We ran r2SCAN on ZnHg2CdS4 (#8) and found that its formation enthalpy is -0.55 eV atom⁻¹.
When Al2Ru3W (#123) (under biaxial strain of +2% in the (100) plane) is calculated with PET-OMat-S (machine-learned potential), the atomic volume is 14.4 Å³ per atom.
When MnLaAs (#129) is calculated with r²SCAN+D3(BJ) (remark: doubtful), the shear modulus (VRH average) is 44.97 GPa, the modulus of elasticity (Hill average) is 111.4 GPa, the single-crystal elastic constant C11 is 142.0 GPa, the single-crystal elastic constant C12 is 57.87 GPa, the single-crystal elastic constant C13 is 40.23 GPa and the single-crystal elastic constant C33 is 96.50 GPa.
We ran WC on Sr3CdC4N8 (R-3m) (remark: doubtful) and found that its direction-averaged hole mass m_h (harmonic mean) is 1.065 mₑ.